## triclinic SbHBrCl$_{6}$ (No. 1)
r2SCAN+rVV10 results
formation energy per atom: -0.64 eV/atom